HSE03 gives Cd1 Mg4 O7 Zn2 (C2/m, #12) (remark: doubtful: it includes the strain energy of another functional's geometry) a formation energy referenced to the C2/m phases of Mg4Zn3O7 and Mg4Cd3O7 of 19.40 meV atom⁻¹.